Simulation summary

EuMg2Au in Cmcm by r2SCAN+SOC => calculated band gap 0.0 eV
CsYMgSe3 in Cmcm by DD-r2SCANH => calculated band gap 4.2 eV